First-principles data

r2SCAN+D4+SOC run on tetragonal CuSr2(101) (space group I4/mcm), 10.3 Å film (remark: doubtful: the cells may differ in a second way, such as a distortion that only some of them made, so their differences needn't come from the stated change) finished: workfunction = 2.53 eV
PBEsol run on monoclinic IrNa2O4(001) (space group C2/m), 15.7 Å film (remark: doubtful) finished: workfunction = 4.26 eV
r²SCAN run on monoclinic NNi2Sn2Sr2(010) (space group C2/m), 4.2 Å film finished: workfunction = 2.85 eV
TM run on TiCr3Te8 (space group R-3m), sheet, 2 layers (remark: doubtful) finished: workfunction = 5.16 eV
r²SCAN run on LaTiSb2 (space group P4/nmm), (100) surface, 12.7 Å film finished: workfunction = 3.71 eV
HSE06 run on NiAs-type NbS(11-20), 4.9 Å film finished: workfunction = 3.50 eV
vdW-DF2 run on rhombohedral Co2NbNi(0001) (space group R-3m), 18.5 Å film finished: workfunction = 5.17 eV
r2SCAN+SOC run on orthorhombic Ag3Au4La2(001) (space group Fmmm), 21.7 Å film finished: workfunction = 3.79 eV
PBEsol run on rhombohedral GaNi6Zn8(10-11) (space group R-3), 11.1 Å film finished: workfunction = 4.43 eV
r²SCAN run on Rh3Sn4, (100) film, about 12 Å thick, with Ni for the outermost Rh finished: workfunction = 4.23 eV
HISS run on rhombohedral AuBi6Pd(11-20) (space group R-3), 7.0 Å film (remark: doubtful) finished: workfunction = 4.31 eV
PBEsol run on tetragonal FeNb2Pd(110) (space group P4/mmm), 4.0 Å film finished: workfunction = 4.32 eV